r2SCAN meta-GGA gives Cu3 Ni2 Pd4 Sn3 (No. 156) a density of 10.21 g/cm³, an average nearest-neighbor distance of 2.584 Å, a unit-cell parameter a of 4.369 Å, a unit-cell parameter c of 10.73 Å and an average distance from the Pd site to its first coordination shell of 2.839 Å.